Calculated properties

(-111) facet of monoclinic HfO2 bearing 2.3 terminal and 2.3 bridging hydroxyl (OH) groups per square nanometer, MoO2Cl2 adsorbed on a full inhibitor layer of butanethiol (bound by BuSH + OH* → C4H9S* + H2O; 3.8 per nm²), 1.31 nm² surface unit cell, gas-phase pressure of 10 Pa
functional: transition-state theory on optB88-vdW//r²SCAN+rVV10
remark: not checked against measurements; with estimated vibrations
log10 θ_mol,eq (fractional, non-reactive) at 400 °C: -5.7

bare Ru(0001), reaction [C9H22NO3Si]* + Ru(tmm)(CO)3 → [C9H22NO3Si]Ru(tmm)(CO)2* + CO (Ru(tmm)(CO)3 = tricarbonyl(trimethylenemethane)ruthenium) at a full inhibitor layer of (3-aminopropyl)triethoxysilane (bound by APTES → SiC9H22NO3* + ½ H2; 1.3 per nm²), 1.57 nm² cell, gas at 10 Pa
functional: transition-state theory on optB88-vdW//r²SCAN+rVV10
remark: not checked against measurements; from a constrained structure, not a true saddle; the final products' energy is unknown; with estimated vibrations
log10(r_net / s⁻¹) per site at 150 °C, competing reactions neglected: -20.4
log10(r_net / s⁻¹) per site at 250 °C, competing reactions neglected: -16.8
log10(r_net / s⁻¹) per site at 350 °C, competing reactions neglected: -14.2

clean Cu(111), reaction CoCp(CO)2 → Co(CO)2* + C5H5* (CoCp(CO)2 = dicarbonyl(cyclopentadienyl)cobalt) at a full inhibitor layer of butanethiol (bound by BuSH → C4H9S* + ½ H2; 6.1 per nm²), 1.48 nm² surface unit cell, gas-phase pressure of 10 Pa
functional: transition-state theory on rev-vdW-DF2//r²SCAN+rVV10
remark: not checked against measurements; a structure isn't fully relaxed; from a constrained structure, not a true saddle; the inhibitors move aside, over an unknown barrier; with estimated vibrations
log10 of the rate constant from the adsorbed state in s⁻¹ at 250 °C: -50.1

bare W(110), (cyclopentadienyl)tris(dimethylamido)hafnium adsorbed on a full inhibitor layer of 1-octanethiol (bound by OctSH → C8H17S* + ½ H2; 6.1 per nm²), 1.48 nm² cell, gas at 10 Pa
functional: transition-state theory on r²SCAN+rVV10
remark: not checked against measurements; with estimated vibrations
log10 θ_mol,eq (fractional, non-reactive) at 250 °C: -11.3

amorphous SiO2 film surface with an areal OH density of 4.1/nm², SiH2I2 adsorbed on a full inhibitor layer of (dimethylamino)trimethylsilane (bound by SiMe3(NMe2) + H* → SiC3H9* + C2H7N; 2.8 per nm²), cell footprint 1.45 nm²
functional: transition-state theory on HSE06-D3(BJ)//r²SCAN+rVV10
remark: not checked against measurements; one patch of a glass that a learned potential made; the slab has a lower form; with estimated vibrations
250 °C rate constant for desorption as the intact molecule, as log10(k/s⁻¹): 12.4

clean TiN(100), bis(cyclopentadienyl)nickel adsorbed on a full inhibitor layer of aniline (bound by aniline → C6H6N* + ½ H2; 4.5 per nm²), less one molecule per cell,, cell footprint 1.78 nm²
functional: rev-vdW-DF2//r²SCAN+rVV10
remark: not checked against measurements
E_ads of the molecule (negative = bound): -0.61 eV

amorphous Si3N4 with 4.3 NH2 and 4.3 NH per nm², carrying the product of N-H* + Ru(acac)3 → N-Ru(acac)2* + Hacac, reaction Ru(acac)2* + H2 → RuH(acac)* + Hacac, 2.33 nm² cell, gas at 10 Pa
functional: transition-state theory on r²SCAN+rVV10
remark: not checked against measurements; its edge-sharing tetrahedra may be unusually reactive; one patch of a glass that a learned potential made; the slab has a lower form
EA (Arrhenius) for volatile product desorption at 250 °C: 1.09 eV
log10 of the prefactor of desorption of the gaseous product in s⁻¹ at 250 °C: 17.4
log10 k_des (k_des in s⁻¹) for the gaseous product at 250 °C: 6.9